- Cs2MnF2Cl4 [I4/mmm, #139], (100)-oriented surface, 3.4 Å thick film: hybrid DFT (HSE06) IP 7.35 eV
- AgCu9 [Pmmm, #47]: DFT-PBEsol N(E) within ~0.4 eV of E_F 0.295 states/eV per atom
- ZrTaC2 [Pmmn, #59], (010)-oriented surface, 9.1 Å thick film: DFT (LDA) (remark: doubtful: it includes the strain energy of another functional's geometry) E_surf 1.81 J/m2
- PtBiS [P213], (001) surface, 12.6 Å film: DFT-PBEsol E_vac − E_F 4.48 eV
- TaIr [P4/mmm], neutral H interstitial, 32-atom cell, Ta-rich: hybrid DFT (HSE06) (remark: doubtful: it includes the strain energy of another functional's geometry) formation energy E_f 0.07 eV
- BaSrMgSi2O7 [P21]: LMBJ electron band mass 0.58 m_e
- Fr3YLu2S6 [C2/m, #12]: DFT-PBEsol E_f -1.82 eV atom⁻¹
- Ba5P4 [Cmce, #64], (001)-oriented surface, 4.2 Å thick film: hybrid DFT (HSE06) average distance from each atom to its closest neighbor 2.923 Å, extent of the slab's atomic coordinates along the surface normal 2.489 Å, shortest nearest-neighbor distance 2.232 Å
- Ti2SiAs3 [P-4m2, #115], neutral O in an interstitial position, 24-atom supercell: DFT (r2SCAN) N(E) within ~0.4 eV of E_F 0.321 states/eV per atom
- Y6PtTe3S2 [C2/m], Cl substituting for S, 1 in 8: PET-OMAD-S (machine-learned potential) substitution energy E_sub 1.25 eV
- InGaNAs [Cm, #8]: PET-OMAD-S (machine-learned potential) lowest optical phonon frequency at Γ (imaginary shown as negative) 57.18 cm⁻¹
- Hf10VSnSb4 [C2, #5], Ta dopant on a Hf site (6-fold site), 1-in-20 replacement: PBEsol+DMFT largest persistent d-electron local moment in the paramagnet 0.522 μ_B, largest instantaneous d-shell magnetic moment 1.959 μ_B
- Rh2NiGa3 [P4/mmm, #123], (101)-oriented surface, 11.3 Å thick film: DFT-PBEsol E_surf 2.02 J/m2
- Rb2CaBr4 [C2/m, #12]: DFT-PBEsol (remark: without LO-TO splitting) highest optical phonon frequency at Γ 203 cm⁻¹
- Nb4NiInC2 [P-6m2, #187], (11-20)-oriented surface, 6.2 Å thick film: hybrid DFT (HSE06) calculated E_gap 0.00 eV
- IrCo2Al4 [R-3m, #166], neutral Co on the Ir site, 28-atom supercell: DFT-PBEsol N(E) within ~0.4 eV of E_F 0.628 states/eV per atom